Calculated properties

formula  case  method  remark  top of the occupied states relative to that of the polar orthorhombic Pca2_1 film, anion-aligned [eV]  E$_{CBM}$ − E$_{CBM}$(polar Pca21 film), aligned at the anions [eV]
antipolar orthorhombic (Pbca) HfO2 with Gd on 6.25% of the cation sites and compensating vacancies on 1.56% of the O sites  clamped to the polar phase's (001) plane at -3% biaxial strain, in its own lowest orientation, one quasi-random Hf30Gd2O63 cell  HSE06 on r²SCAN+rVV10 geometries  not checked against measurements; 4f levels left out  -0.18  0.45